First-principles data

monoclinic HfO$_{2}$(001) after amination to coverages of 3.8 nm⁻² bridging NH$_{2}$ and 3.8 nm⁻² bridging OH, reaction N-H* + HfCl4 → N-HfCl3* + HCl at a full inhibitor layer of butanethiol (bound by BuSH + NH2* → C4H9S* + NH3; 3.8 per nm²), less one molecule per cell,, 1.06 nm² of surface per supercell
functional: r2SCAN+rVV10
remark: not checked against measurements; the slab has a lower form
overall energy change of reaction from isolated reactants to isolated products: -0.14 eV

bare TiN(100), reaction C12H28NSi* + H2 → SiMe2(nOct)(NMe2) + H* at a full inhibitor layer of (dimethylamino)dimethyl(octyl)silane (bound by SiMe2(nOct)(NMe2) → SiC12H28N* + ½ H2; 1.1 per nm²), 1.78 nm² cell
functional: rev-vdW-DF2//r2SCAN+rVV10
remark: r2SCAN+rVV10 missed its lab check on layers' densities and losses; crowded by its periodic images; the reference surface relaxed to a lower form
E$_{a}$ from the adsorbed state: 0.66 eV
transition-state energy relative to the separated reactants: 0.64 eV